Calculated properties

Q: What does r²SCAN give for a neutral Ni-on-Sb antisite (Ni_Sb) in CoNi2InSb (space group P-6m2) (30-atom host supercell)?
A: The spin polarization near the Fermi level is -30.64 %, the net spin magnetisation per cell is 8.774 μB and the largest atomic spin magnetic moment is 1.462 μB.

Q: What does r2SCAN+rVV10 give for Cr substituting for Nb (site 1 of 2) in ZrNb2MoS8 (space group P3m1) (1 in 6)?
A: The spin polarization near the Fermi level is -45.83 %.

Q: What does BEEF-vdW give for Fe3Ge (space group Pm-3m) (remark: doubtful)?
A: The spin polarization near the Fermi level is -44.14 %.

Q: What does HSE06 give for the (11-20) surface of EuCdPb (space group P63mc) (10.0 Å film)?
A: The spin polarization near the Fermi level is 56.94 % and the largest atomic spin magnetic moment is 7.004 μB.